Calculated properties

- Au3PS4 (P-43m): r2SCAN electronic DOS in a window of about ±0.2 eV centered on the Fermi energy 0.089 states/eV per atom
- YAlSi₂ (P3̄m1, #164): LDA formation energy from the elements -0.51 eV per atom
- R-Nb₂O₅, (010) biaxial strain, ε = +2%: revPBE0 calculated minimum direct energy gap 5.225 eV [observed: unstrained Nb2O5 (orthorhombic, Pbam): band gap = 3.5 eV]
- Zr₆GaP₂ (P6̄2m, #189), (0001) biaxial strain, ε = -1.5%: HSE06 atomic volume 18.9 Å³ per atom
- Ba2Pd4AuBi3 (P-4m2), on the lattice of Ba2Pd4AuSb3: optPBE-vdW electronic DOS in a window of about ±0.2 eV centered on the Fermi energy 0.485 states/eV per atom
- In4S3Se2Te (Cm): HSEsol calculated bandgap 0.00 eV
- CdHg₃Mg₄S₂Se₆ (Cm, #8): HSE06 cell length a 28.50 Å, cell length b 4.253 Å, cell parameter along the c axis 7.363 Å, ρ 5.198 g/cm3, ⟨dNN⟩ 2.564 Å, ∠(a, c) of the conventional cell 105.0 degrees
- Ga₄NP₂As (Pmm2, #25): PBEsol calculated bandgap 0.00 eV
- Ni₅Cu₇ (Cmmm, #65): HSE06 (remark: doubtful) atomic volume 11.6 Å³ per atom
- Zr4VGe3 (I4/mcm): r2SCAN ρ 7.204 g/cm3, ⟨dNN⟩ 2.701 Å, cell length a 10.55 Å, cell parameter along the c axis 5.247 Å, average nearest-neighbor distance at the 6-coordinate V site 2.605 Å
- Zr₂FeZn₃ (P6₃/mmc, #194): PBEsol+DMFT maximum dynamically screened moment of a d shell in the paramagnetic state 0.798 μB, largest instantaneous d-shell moment m_inst 1.950 μB, quasiparticle mass enhancement 1.383
- Y₃Ag₄Al₂ (C2/m, #12): HSE06 min. optical phonon freq. at Γ (imag. as negative) 40.87 1/cm
- MgPbZnSe₃ (P3m1, #156): PET-OMat-S (machine-learned potential) formation energy from the elements -0.69 eV per atom
- Mn₂Co₃NiAu₂N (Fmm2, #42): r2SCAN cell length a 7.391 Å, cell length b 7.782 Å, cell parameter along the c axis 7.704 Å, ρ 11.29 g/cm3, ⟨dNN⟩ 2.127 Å, minimum first-shell distance around Co 1.976 Å
- TiNiGe (P6̄m2, #187), fixed TiIrGe cell: PBEsol electronic DOS in a window of about ±0.2 eV centered on the Fermi energy 0.738 states/eV per atom, mean magnitude of the group velocity on the Fermi surface 2.499 10⁵ m/s, Hill shear modulus 61.18 GPa, Young's modulus (Voigt–Reuss–Hill average) 154.3 GPa, stiffness matrix element C11 195.2 GPa, stiffness matrix element C12 74.87 GPa
- Cu₂HgPbSeTe₃ (Cm, #8): HSE06 electronic DOS in a window of about ±0.2 eV centered on the Fermi energy 0.090 states/eV per atom
- Si4CN3 (Cmmm): PBEsol atomic volume 9.0 Å³ per atom
- Mg₂GaSbN₄ (Pmn2₁, #31): r2SCAN average electron effective mass 0.19 m0
- BaZnIn (P6₃/mmc, #194): PBEsol electronic DOS in a window of about ±0.4 eV centered on the Fermi energy 0.592 states/eV per atom, energy relative to the C2/m phase 27.84 meV atom⁻¹
- MgSc₂Ir (P4/mmm, #123): LDA (VWN) calculated bandgap 0.00 eV
- Sn4Cd2S3Te3 (P3m1): mBEEF (remark: doubtful: it includes the strain energy of another functional's geometry) formation energy from the elements -0.29 eV per atom
- CsCrSb₂S₇ (C2, #5), parallel spins: PBEsol total magnetic moment per atom 0.27 μ_B/atom
- Ba₂In (P6̄2m, #189): WC formation energy from the elements -0.31 eV per atom
- Co₂AgAl (P4/mmm, #123), fixed Co₂CuAl cell: rev-vdW-DF2 calculated bandgap 0.00 eV